First-principles data

## gas-phase reaction [IrCl(CO)2]2 → 2 IrCl(CO)2
ωB97M(2)//PBE0-D3(BJ) results
remark: not checked against measurements
enthalpy change of dissociation at 298 K: 262.2 kJ mol⁻¹